Simulation summary

## zinc dioxide (ZnO2) (Pa-3), (001) facet, 7.3 Å thick
PBEsol results
E_surf: 0.71 J/m^2

## MgZn2SSe2 (I-4m2)
HSE03 results
calculated direct gap E_g,dir: 2.773 eV
hole conductivity effective mass (directional harmonic mean): 0.400 m_0

## Ir5MoV4(110) slab (P4/mmm), 3.9 Å thick
LDA results
remark: doubtful: it includes the strain energy of another functional's geometry
E_surf: 3.71 J/m^2

## HfPd6Al (P4/mmm), neutral Pd vacancy (next to 2 Al, 2 Hf and 8 Pd), 32-atom cell
optPBE-vdW results
DOS within ~0.4 eV of E_F: 0.382 states/eV per atom

## Si4C3Ge (Pmc21), neutral V_Si defect (next to 3 C), 32-atom simulation cell
DD-r2SCANH results
calculated largest energy gap near the Fermi level: 0.764 eV
calculated ε(lowest unoccupied) − ε(highest occupied): 0.000 eV

## InScYN3(010) slab (Pmmn), 7.1 Å thick
HSE06 results
average nearest-neighbor distance: 2.284 Å
film thickness (nucleus to nucleus): 4.784 Å
minimum distance between any two atoms: 2.165 Å

## GaB3N3P (P3m1), S_N defect (next to 1 B), 16.7% S doping
TASK results
calculated ε(lowest unoccupied) − ε(highest occupied): 0.000 eV

## Rh6In3B2Sn2 (P-62m), neutral In-on-Sn antisite, 26-atom cell, from the pure elements
optB88-vdW results
remark: doubtful: it includes the strain energy of another functional's geometry
energy of formation: 0.31 eV

## VAu3Se4 (P-43m)
AM05+U results
V/N: 26.8 Å3/atom

## Be2CdS3 (Cc)
PET-OMAD-S (machine-learned potential) results
V/N: 17.1 Å3/atom

## NiCo5B2 (Pmn21), C_B defect (site 2 of 2), substituted fraction x = 1/8
HSE06 results
remark: doubtful: it includes the strain energy of another functional's geometry
ΔE_sub: 1.30 eV

## CoSi4 (P3121)
PBEsol+DMFT results
max. long-lived d moment (PM state): 0.027 Bohr magnetons
max. instantaneous d moment: 1.308 Bohr magnetons